Simulation summary

## amorphous SiO₂ with 4.1 OH/nm², inhibitor layer of pyridine (bound by pyridine → pyridine*), 1.45 nm² surface unit cell
rev-vdW-DF2//r²SCAN+rVV10 results
remark: r2SCAN+rVV10 missed its lab check on layers' densities and losses; one more molecule would fit; one patch of a glass that a learned potential made; the slab has a lower form; this layer may not form
saturation coverage (until sites run out or further molecules gain over 0.5 eV less than the first): 2.1 molecules per nm²